Calculated properties

- BaTa₂O₆ [Pbam]: Slack's formula on r2SCAN's elastic constants Slack-model lattice thermal conductivity κL at 300 K 5.4 W/m-K
- GaAl₄Sb₅ [Imm2]: Slack's formula on r2SCAN+rVV10's elastic constants Slack-model lattice thermal conductivity κL at 300 K 5.52 W/m-K